## La2AgZn3Ga4 (P-4m2)
r2SCAN meta-GGA results
bulk modulus: 80 GPa

## intermetallic Ca2Zn (#140)
r2SCAN meta-GGA results
bulk modulus: 28 GPa

## Sr4CuAg3 (Pmm2)
r2SCAN meta-GGA results
bulk modulus: 30 GPa

## C15H11BrO2S (#2)
r²SCAN+rVV10 results
bulk modulus: 12 GPa

## CdSb2 (P-3m1)
r²SCAN+rVV10 results
bulk modulus: 49 GPa

## intermetallic La3Ni4Zn4 (#71)
r2SCAN meta-GGA results
bulk modulus: 80 GPa

## Li13P4N10Cl3 (#225)
r2SCAN meta-GGA results
bulk modulus: 73 GPa

## Mg4Pt2InSi (magnesium platinum indium silicide) (#187)
r2SCAN meta-GGA results
bulk modulus: 98 GPa

## BiTa3O9 (bismuth tantalum oxide) (#11)
r2SCAN meta-GGA results
bulk modulus: 120 GPa

## Zr8C4N3 (#12)
r2SCAN meta-GGA results
bulk modulus: 221 GPa

## NpO2Br2 (#139)
r²SCAN+rVV10 results
bulk modulus: 41 GPa

## Y4RhTeSe2 (P2/m)
r²SCAN+rVV10 results
bulk modulus: 70 GPa